Computed values

Cd2OS [Pnma], neutral cadmium interstitial (Cd_i), 32-atom cell by HSE06 hybrid DFT -> calculated widest gap near the Fermi level 0.624 eV, calculated gap between filled and empty levels 0.624 eV, net spin moment of the cell 0.000 μB, largest spin moment on one atom 0.000 μB
La2PbSnO6 [R3], neutral tin vacancy (V_Sn), 40-atom cell by mBEEF -> calculated widest gap near the Fermi level 1.196 eV, calculated gap between filled and empty levels 1.196 eV
RuIr2Co, (100) film, about 8 Å thick ({110} on the underlying tetragonal axes) by r2SCAN meta-GGA -> net magnetic moment 0.88 μB/atom
BaCa2Mg [P4mm], (110) surface, 8.7 Å film by GGA-PBEsol -> work function 2.68 eV
Sr8AuAs5 [I-4], neutral arsenic interstitial (As_i), 28-atom cell by r2SCAN meta-GGA -> calculated widest gap near the Fermi level 1.215 eV, calculated gap between filled and empty levels 0.000 eV
(1 1 0) Hf2CuGe surface [P2_1/m], 9.0 Å film by BEEF-vdW (remark: doubtful: it includes the strain energy of another functional's geometry) -> surface energy 2.07 J/m2
HfTa2NbC4 [Pmm2] by DFT-LDA -> density of states within about 0.4 eV of the Fermi level 0.317 states/eV per atom
(10-10) Co3Ni surface [P6_3/mmc], 8.5 Å film by r2SCAN meta-GGA -> calculated band gap 0.00 eV